DFT results

Calculations on a neutral tantalum-site vacancy (site 1 of 2) in Hf2Ta3C5 (C2/m, monoclinic) (30-atom simulation cell) with PBEsol yield a mean outward relaxation of the nearest neighbours around the defect of 0.082 Å and a maximum displacement of a host atom from its unrelaxed position of 0.086 Å. With PBE+D3, we obtain for the KHS (100) surface (P21/m, monoclinic) (d_slab = 8.4 Å) an electron affinity of 1.40 eV. Calculations on the neutral titanium self-interstitial in HfZr2TiO8 (I-4, tetragonal) (24-atom simulation cell) with r2SCAN yield a maximum displacement of a host atom from its unrelaxed position of 0.232 Å. Calculations on the (0001) surface of Cu2Al3 (P-3m1) (10.1 Å film) with PBEsol+D3(BJ) yield a work function of 4.30 eV. Calculations on the (110) surface of PbTe (Fm-3m) (18.1 Å film) with HSE06 yield a theoretical direct band gap of 1.107 eV. As measured, bulk PbTe (rocksalt, Fm-3m) has a smallest direct gap of 0.32 eV (300 K, direct). Calculations on a neutral platinum-site vacancy in RhPt2 (P-3m1, trigonal) (+1.5% biaxial strain in the (0001) plane (cubic {111}), 27-atom supercell) with WC yield a density of states N(E) averaged over approximately EF ± 0.4 eV of 1.615 states/eV per atom. Calculations on the (10-10) surface of wurtzite InSb (P63mc) (16.2 Å film) with PBE yield an electron affinity of 4.21 eV. When InSb (F-43m) is measured, the electron affinity is 4.59 eV (300 K). Calculations on the CsCNS (100) surface (Pnma, orthorhombic) (d_slab = 15.9 Å) with HSE06@PBE yield an electron affinity of 1.08 eV. With HSE06@PBE, we obtain for the KO4Br (001) surface (I41/a, tetragonal) (d_slab = 13.0 Å) an electron affinity of 3.80 eV. With PBE+D3(BJ), we obtain for a nanosheet of Ti2Sn2S7Se (Cm, monoclinic) (layer number N = 1) a work function of 6.08 eV. Calculations on the (110) surface of BN (F-43m) (9.0 Å film) with PBE yield an electron affinity of 4.35 eV. As measured, BN (cubic, F-43m) has an electron affinity of -0.3 eV. With PBEsol, we obtain for PtCuSn2 (P-3m1) a density of states N(E) averaged over approximately EF ± 0.2 eV of 0.349 states/eV per atom and a mean carrier speed at the Fermi energy of 9.360 10⁵ m/s.